Q: What does r²SCAN give for gold incorporated on the palladium sublattice (Au_Pd) in Cs2PdSb2 (C2/c, no. 15) (1 of 6 replaced)?
A: The substitution energy is 0.73 eV.

Q: What does HSE06+D3(BJ) give for La substituting for Sc in ScSb3S6 (P21/m) (1 in 4)?
A: The calculated widest gap near the Fermi level is 1.471 eV and the calculated gap between filled and empty levels is 1.471 eV.

Task: estimate the HSE result for a (11-20)-oriented surface of CaHg2 (P6/mmm, no. 191) (12.2 Å thin film) (remark: doubtful).
Answer: density of states within about 0.2 eV of the Fermi level 0.509 states/eV per atom

Q: What does CAM-B3LYP give for AgCd2AlS4 (I-42m, no. 121)?
A: The volume is 23.6 Å³ per atom.

Q: What does r²SCAN give for a neutral missing zirconium atom (v_Zr) in Hf2Zr2Co2In5 (P2/m, no. 10) (simulation box of 33 atoms)?
A: The density of states within about 0.4 eV of the Fermi level is 0.552 states/eV per atom.

Task: estimate the MS1 result for the (010) surface of BaN6 (P21/m) (4.3 Å film).
Answer: calculated smallest direct gap 4.033 eV

Q: What does HSE06+D3(BJ) give for Zr3VTe8 (R-3m, no. 166)?
A: The magnetic moment is 0.12 μB per atom.

Task: estimate the HISS result for silicon incorporated on the carbon sublattice (Si_C) (site 6 of 7) in Ta4Nb2VC7 (R3m, no. 160) (Si doping level: 14.3%).
Answer: density of states within about 0.4 eV of the Fermi level 0.342 states/eV per atom

Task: estimate the r²SCAN result for Cu2C2N2SeS (Cm, no. 8).
Answer: formation energy 0.15 eV per atom

Q: What does GGA-PBEsol give for Fe6CrMo2Mn3 (Immm, no. 71)?
A: The bulk modulus is 249 GPa.

Q: What does MACE-MPA-0+D3(BJ) (machine-learned potential) give for chlorine incorporated on the selenium sublattice (Cl_Se) in cinnabar-type HgSe (1 of 12 replaced)?
A: The substitution energy is -0.87 eV.

Q: What does r2SCAN+D3(BJ) give for N substituting for S (site 2 of 6) in NbW3S6Te2 (P3m1) (1 in 18)?
A: The lattice constant a is 3.287 Å, the lattice constant c is 25.38 Å, the mean distance from the doped site to its 3 nearest neighbours is 1.998 Å and the change in volume per atom is -0.462 %.